DFT results

Calculations on PH₃ adsorbed on TiN(111) terminated by a complete F layer on the sites of the next N layer (molecular adsorption, coverage 1.08 nm⁻²) with rev-vdW-DF2 (remark: not checked against measurements; an idealized termination) yield an adsorption energy (negative if bound) of -0.15 eV.
Calculations on an O atom (neighbours Zn at 1.86 Å (which has 2 O), Zn at 2.01 Å (4 O), Zn at 2.01 Å (4 O), In at 2.15 Å (5 O); 3.23 Å from the defect) at interstitial H (charge -1; as H on metal; nearest metals Zn at 1.7 Å, Zn at 1.7 Å, Zn at 1.9 Å, Zn at 3.1 Å and Zn at 3.2 Å) in amorphous In-Zn oxide (In:Zn = 1:5) with r2SCAN (remark: such values missed their lab check; a learned potential made the glass; usually not the lowest form at this charge) yield a quadrupole coupling C_Q of ¹⁷O of -2.84 MHz and a field-gradient asymmetry η of 0.48.
Calculations on an In atom (bonded to 5 O; 2.97 Å from the defect) at an O vacancy (charge +2; the missing O was bonded to 4 In; nearest metals In at 2.2 Å, In at 2.2 Å, In at 2.4 Å, In at 2.4 Å and In at 3.0 Å) in indium zinc oxide (amorphous, 5 In per 1 Zn) with r2SCAN (remark: such values missed their lab check, which had only other elements; a learned potential made the glass) yield a quadrupole coupling C_Q of ¹¹⁵In of 174 MHz and a field-gradient asymmetry η of 0.36.
With r²SCAN-D4/SMD//B3LYP-D4, we obtain for the aqueous cleavage of the Y-O bond of YF2(H2O)-OY(OH)2(H2O) (a cluster model of Y2O3) by HCl (3 further explicit waters, etchant at 1 mol/L, its parts already together, an alternative to the lowest path found, a path on which the metal first binds the new group) (remark: this method missed its lab check; the metal has fewer neighbors than in many solids, so may react far more easily than its film; the metal may hold too few waters; ωB97M-V's barriers on metals are below measured ones; forms with a further bridge, which can be much lower, were left out) a Gibbs energy barrier at 25 °C (largest rise from the reactants or any minimum reached first) of 41.0 kJ/mol.
With optB88-vdW//rev-vdW-DF2, we obtain for the reaction SiH2I2* → SiHI2* + H* on Si-terminated tetragonal WSi2(112) precovered with 8.0 Cl per nm² (1.24 nm² cell) (remark: the same calculation in rev-vdW-DF2 missed its lab check on clean surfaces' barriers; the layer has a lower arrangement that the search missed; the surface itself rearranges; counts from the reactant's rearranged layer; the top may be too high, as its layer is in a higher form than the reactant's; may include a further rebuilding of the surface; no saddle was found on the path) an energy of the proposed path's top relative to the gas-phase reactant of 0.79 eV and an energy of the proposed path's top less that on the clean surface, both relative to the gas of 1.28 eV.
With PBEsol, we obtain for the band of the Ge-H stretch of GeH bonded to Ge and two Si (one mode per cell) at the reacting site after the step AsH3(g) → AsH2* + H* (at two bonded surface atoms (bare Ge and bare Ge)) on Si(110) with adsorbed H covering the rest of the surface (cell area 1.3 nm²) (remark: the product may have lower forms) a mean length of the stretching bonds of 1.550 Å.
With r2SCAN, we obtain for an O atom (bonded to 3 Ga; 3.95 Å from the defect) at interstitial H (charge -1; as H on metal; nearest metals Ga at 1.6 Å, In at 2.5 Å, Ga at 2.7 Å, Ga at 2.8 Å and In at 3.5 Å) in amorphous In-Ga oxide (In:Ga = 1:2) (remark: such values missed their lab check; a learned potential made the glass; usually not the lowest form at this charge; includes a lasting rearrangement of the glass) a quadrupole coupling C_Q of ¹⁷O of 4.16 MHz and a field-gradient asymmetry η of 0.78.
With rev-vdW-DF2, we obtain for Ru(acac)3 adsorbed on Ru(10-15) precovered with 5.9 Si per nm² (1.69 nm² cell, acac: acetylacetonate) (remark: this method missed its lab check on clean surfaces) an adsorption energy (negative if bound) of -1.88 eV.
Calculations on the Si-O bond scission of the OSG cluster model Si(CH₃)(OH)₂-OSi(OH)₃ by aqueous HO₂⁻ (the HO₂⁻ O-O bond preserved) (explicit solvation by 3 further H2O, 1 mol dm⁻³ etchant, by an associative mechanism) with r²SCAN-D4/SMD//B3LYP-D4 (remark: this method missed its lab check) yield a Gibbs energy of the reactant complex relative to the separated reactants (25 °C) of -29.1 kJ/mol, a Gibbs energy of the first transition state relative to the separated reactants (Si-O forms, 25 °C) of 13.7 kJ/mol, a Gibbs energy of the intermediate relative to the separated reactants (adduct, 25 °C) of 7.2 kJ/mol, a Gibbs energy of the second transition state relative to the separated reactants (Si-O breaks and H transfer, 25 °C) of 41.7 kJ/mol and a Gibbs energy of the product complex relative to the separated reactants (25 °C) of -2.7 kJ/mol.
Calculations on a Mg_Al-Mg_Al pair in alpha-alumina (R3̄c) (charge 0, spin 1, about Ci symmetry, nucleus: Al with 6 O at 1.83 to 2.01 Å, 1.84 Å from the atom with the most spin, mean of 2 alike) with HSE06 (remark: the isotropic part lacks core polarization) yield an isotropic ²⁷Al hyperfine coupling a of -12.1 MHz and an axial ²⁷Al hyperfine coupling b (A∥ = a + 2b) of 0.59 MHz.
With HISS, we obtain for Zn on Si's site near the interface of amorphous SiO2 on amorphous InGaZnO4 (5.7 Å into the amorphous SiO2 from interface 2, at a site bonded to 4 O) (remark: one site in one model; a metastable level in HSE06; involves a charge at which the stack's own anions bond to each other; the same calculation in HSE06 missed its lab check) a transition level above valence band of amorphous InGaZnO4 (0/-1) of 2.69 eV.
With r²SCAN ΔSCF on r²SCAN+rVV10 geometries, we obtain for an N atom (in C9H17N2Zr; bonded to 2 C and Zr; one of 2 alike) of reacted ZrCp(NMe2)3 (split into C9H17FN2Zr (with F from the slab, with no bond to the surface) and C2H6N (on Si)) on α-cristobalite SiO2(101) with 4.9 F per nm² (coverage 0.61 per nm²) (remark: its lab check passed, but had no case like this; other products may be lower) a core-level N 1s binding energy (from the vacuum level of the adsorbate-free surface, calibrated to one measured line) of 403.30 eV.